{"compound": "InAl7P5As3", "space_group": "Cm", "system": "neutral interstitial Cu (Cu_i), relative to the pure elements, supercell of 32 atoms", "method": "LDA", "remark": "doubtful: it includes the strain energy of another functional's geometry", "formation energy [eV]": 1.99}
{"compound": "antifluorite lithium oxide", "system": "(311) face, d_slab = 18.0 Å", "method": "LDA", "remark": "doubtful: it includes the strain energy of another functional's geometry", "surface energy [J/m²]": 1.72}
{"compound": "Ru4FeAl5", "space_group": "P4/mmm", "system": "(110) face, d_slab = 6.3 Å", "method": "r2SCAN", "density of states within about 0.2 eV of the Fermi level [states/eV per atom]": 0.680, "spin polarisation near the Fermi level [%]": -21.95, "largest spin moment on one atom [μB]": 2.926}
{"compound": "Ti3RhZn2", "space_group": "P4mm", "system": "(110) surface, 8.8 Å film", "method": "r2SCAN+D3(BJ)", "density of states within about 0.2 eV of the Fermi level [states/eV per atom]": 0.899}
{"compound": "Pd6Sb2P", "space_group": "P31m", "system": "neutral Pd vacancy (VPd) (12-fold site), relative to the pure elements, supercell of 27 atoms", "method": "HSE06", "remark": "doubtful: it includes the strain energy of another functional's geometry", "formation energy [eV]": 1.23}
{"compound": "LaVOSe2", "space_group": "C2/m", "system": "(010) face, d_slab = 3.9 Å", "method": "PBEsol", "net magnetic moment [μB per atom]": 0.40}
{"compound": "Y5CuGa4", "space_group": "P4/mmm", "method": "PBEsol", "remark": "without LO-TO splitting", "highest zone-center phonon frequency [cm⁻¹]": 170}
{"compound": "Ca2SnBiO6", "space_group": "R3", "system": "neutral Bi antisite on the Ca site (BiCa) (site 1 of 2), simulation box of 30 atoms", "method": "HSE06", "density of states within about 0.4 eV of the Fermi level [states/eV per atom]": 0.033}